First-principles data

- first transition state of wet HF etching of the Si-N bond in Si(NH₂)(OH)₂-NHSiH₃, a silicon nitride cluster model, with HCl in the solution, 3 further explicit waters, etchant at 1 mol/L, its parts already together, associative path; at this point: Si-F forms and H transfer: B3LYP-D4/C-PCM Si-N bond distance (bond to the leaving group) 1.700 angstrom, imag. freq. (abs. value) 181 cm⁻¹, bond-forming Si–F distance 2.368 angstrom, entering group–reaction centre–leaving group angle 80 degrees
- first intermediate in the cleavage of the Si–N bond of the SiCN cluster model SiF₃-NHCH₃ by HF in aqueous solution, 3 further explicit waters, etchant at 1 mol/L, associative path; at this point: adduct: B3LYP-D4/C-PCM Si-N bond distance (bond to the leaving group) 1.732 angstrom